DFT results

The (010) surface of Mg3Au2Zn4 (C2/m) (6.4 Å film) was studied in N12, where its calculated band gap equals 0.00 eV.